Formula & Space group & System & Functional & Result & measured \\
\hline
TlTaWO6 & No. 46 & temperature: 300 & DFT (r2SCAN) & c-axis κ_lat at room temperature from first-principles Boltzmann transport (r²SCAN) 1.48 W/m-K & - \\
Sr3YBi3 & No. 198 & temperature: 300 & r²SCAN+rVV10 & c-axis κ_lat at room temperature from first-principles Boltzmann transport (r²SCAN) 0.94 W/m-K & - \\
BiGeTe3 & No. 148 & temperature: 300 & r²SCAN+rVV10 & c-axis κ_lat at room temperature from first-principles Boltzmann transport (r²SCAN) 0.74 W/m-K & - \\
MgAl2SiAs4 & No. 121 & temperature: 300 & DFT (r2SCAN) & c-axis κ_lat at room temperature from first-principles Boltzmann transport (r²SCAN) 37.26 W/m-K & - \\
Mg2Si & Fm-3m & temperature: 300 & DFT (r2SCAN) & c-axis κ_lat at room temperature from first-principles Boltzmann transport (r²SCAN) 12.44 W/m-K & thermal conductivity = 8 W/(m K) (300 K, lattice part, approximate) \\
BP & No. 186 & temperature: 300 & DFT (r2SCAN) & c-axis κ_lat at room temperature from first-principles Boltzmann transport (r²SCAN) 300.46 W/m-K & BP (cubic, F-43m): thermal conductivity = 500 W/(m K) (298 K) \\
TlGaAl2S5 & No. 33 & temperature: 300 & DFT (r2SCAN) & c-axis κ_lat at room temperature from first-principles Boltzmann transport (r²SCAN) 0.60 W/m-K & - \\
BeAlB3O7 & No. 215 & temperature: 300 & DFT (r2SCAN) & c-axis κ_lat at room temperature from first-principles Boltzmann transport (r²SCAN) 57.93 W/m-K & - \\
BaCu2SnTe4 & No. 152 & temperature: 300 & r²SCAN+rVV10 & c-axis κ_lat at room temperature from first-principles Boltzmann transport (r²SCAN) 0.76 W/m-K & - \\
HfOSe & P213 & temperature: 300 & DFT (r2SCAN) & c-axis κ_lat at room temperature from first-principles Boltzmann transport (r²SCAN) 7.95 W/m-K & - \\
PbTiO3 & No. 36 & temperature: 300 & DFT (r2SCAN) & c-axis κ_lat at room temperature from first-principles Boltzmann transport (r²SCAN) 6.01 W/m-K & PbTiO3 (P4mm): thermal conductivity = 2 W/(m K) (single crystal) \\
ZnAlP2N5 & No. 8 & temperature: 300, grain: 20 & DFT (r2SCAN) & c-axis κ_lat at room temperature from first-principles Boltzmann transport (r²SCAN) 34.35 W/m-K & - \\
MgAl2SiN4 & Pmn21 & temperature: 300 & r²SCAN+rVV10 & c-axis κ_lat at room temperature from first-principles Boltzmann transport (r²SCAN) 109.91 W/m-K & - \\
α-PbO2-type SnO2 & Pbcn & temperature: 300, grain: 20 & DFT (r2SCAN) & c-axis κ_lat at room temperature from first-principles Boltzmann transport (r²SCAN) 31.33 W/m-K & SnO2 (tetragonal, P42/mnm): thermal conductivity = 51.4 W/(m K) (single crystal, along c, 298 K, laser flash) \\
pyrochlore In2Ge2O7 & - & temperature: 300 & DFT (r2SCAN) & c-axis κ_lat at room temperature from first-principles Boltzmann transport (r²SCAN) 2.60 W/m-K & - \\
NbReSe4 & No. 51 & temperature: 300 & r²SCAN+rVV10 & c-axis κ_lat at room temperature from first-principles Boltzmann transport (r²SCAN) 34.01 W/m-K & - \\
PtSiS & P213 & temperature: 300 & r²SCAN+rVV10 & c-axis κ_lat at room temperature from first-principles Boltzmann transport (r²SCAN) 45.03 W/m-K & - \\
Mg2GeO4 & No. 122 & temperature: 300 & DFT (r2SCAN) & c-axis κ_lat at room temperature from first-principles Boltzmann transport (r²SCAN) 14.88 W/m-K; κ_lat/α_linear (r2SCAN, 300 K) 10.96 MW/m & - \\
BeGa2O4 & R-3 & temperature: 300 & DFT (r2SCAN) & c-axis κ_lat at room temperature from first-principles Boltzmann transport (r²SCAN) 19.38 W/m-K; κ_lat/α_linear (r2SCAN, 300 K) 9.65 MW/m & - \\
Cs2Se2S & No. 31 & temperature: 300 & DFT (r2SCAN) & c-axis κ_lat at room temperature from first-principles Boltzmann transport (r²SCAN) 0.37 W/m-K & - \\
chalcopyrite ZnGeP2 & I-42d & temperature: 300 & DFT (r2SCAN) & c-axis κ_lat at room temperature from first-principles Boltzmann transport (r²SCAN) 41.28 W/m-K; increase in κ_L from natural abundance to isotopically pure at room temperature in r2SCAN 8.6 % & thermal conductivity = 36 W/(m K) (chalcopyrite, single crystal, along c) \\
WMoS4 & P-6m2 & temperature: 300 & r²SCAN+rVV10 & c-axis κ_lat at room temperature from first-principles Boltzmann transport (r²SCAN) 1.61 W/m-K & - \\
SrPtO3 & No. 63 & temperature: 300 & DFT (r2SCAN) & c-axis κ_lat at room temperature from first-principles Boltzmann transport (r²SCAN) 22.50 W/m-K & - \\
Ta2Ir2InSb & No. 115 & temperature: 300 & r²SCAN+rVV10 & c-axis κ_lat at room temperature from first-principles Boltzmann transport (r²SCAN) 16.28 W/m-K & - \\
NaGaSb4 & No. 62 & temperature: 300 & r²SCAN+rVV10 & c-axis κ_lat at room temperature from first-principles Boltzmann transport (r²SCAN) 0.41 W/m-K & - \\
AlB3N4 & No. 215 & temperature: 300 & DFT (r2SCAN) & c-axis κ_lat at room temperature from first-principles Boltzmann transport (r²SCAN) 127.16 W/m-K & - \\
MgW6O12 & No. 148 & temperature: 300 & DFT (r2SCAN) & c-axis κ_lat at room temperature from first-principles Boltzmann transport (r²SCAN) 12.92 W/m-K & - \\
Lu3YC3 & No. 161 & temperature: 300 & DFT (r2SCAN) & c-axis κ_lat at room temperature from first-principles Boltzmann transport (r²SCAN) 5.05 W/m-K & - \\
ScSbO4 & No. 13 & temperature: 300 & DFT (r2SCAN) & c-axis κ_lat at room temperature from first-principles Boltzmann transport (r²SCAN) 18.04 W/m-K & - \\
BiCdI2 & No. 164 & temperature: 300 & r²SCAN+rVV10 & c-axis κ_lat at room temperature from first-principles Boltzmann transport (r²SCAN) 0.25 W/m-K & - \\
AlSiAs & No. 156 & temperature: 300 & DFT (r2SCAN) & c-axis κ_lat at room temperature from first-principles Boltzmann transport (r²SCAN) 49.36 W/m-K & - \\
Na2AuSb & No. 63 & temperature: 300 & r²SCAN+rVV10 & c-axis κ_lat at room temperature from first-principles Boltzmann transport (r²SCAN) 1.15 W/m-K & - \\